- trigonal Mo₂C (dimolybdenum carbide) (P-31m), isolated Ag solute atom: r2SCAN Mo-site substitutional solution enthalpy of Ag 2.49 eV, enthalpy of solution of Ag substituting for Mo at the solubility limit 2.49 eV, volume change per Ag atom substituting for Mo 3.0 Å3